Simulation summary

When Mg(B) in hexagonal boron nitride (at the measured lattice, charge 0, spin 1/2, about C1 symmetry, nucleus: Mg with 4 N at 1.90 to 2.17 Å, part of the defect, 1.99 Å from the atom with the most spin) is calculated with DD-PBE0 on HSE06 geometries, the quadrupole coupling eQVzz/h of ²⁵Mg is 11.3 MHz and the net spin on the atom (in its Voronoi cell) is 0.002 electrons.